Calculations on Y2ZnAl3 (space group P63/mmc) with vdW-DF3-opt2 yield a density of states within about 0.4 eV of the Fermi level of 0.632 states/eV per atom. Calculations on CdMg3Se6Zn2 (space group P3m1) with PET-MAD-S 1.6+D3(BJ) (machine-learned potential) yield an elastic constant C44 of 15.29 GPa, a Poisson's ratio (Hill average) of 0.340, a longitudinal speed of sound in a polycrystal of 4.222 km/s, a transverse speed of sound in a polycrystal of 2.079 km/s and an elastic Debye temperature of 237.4 K. Calculations on Ag2Br2Cl2Hg (space group C2) (+1.12% shear strain between [001] and [010]) with GGA-PBEsol yield an energy relative to the unstrained cell of 0.056 meV/atom and a shear stress of 0.054 GPa. With mBEEF, we obtain for AlHgSeTe3Tl (space group P1) a calculated smallest direct gap of 0.918 eV. Calculations on HfS3Se3Sn2 (space group P3m1) with DFT-LDA yield an electron effective mass of 0.41 electron masses. Calculations on AlIn2N3 (space group Imm2) with DFT-LDA yield a volume of 13.4 Å³ per atom. Calculations on Y3Lu5O4 (space group C2) with r²SCAN yield a volume of 18.9 Å³ per atom. With GW (G₀W₀@HSE06), we obtain for BiKLaRbSe4 (space group P2/m) a calculated band gap of 2.83 eV.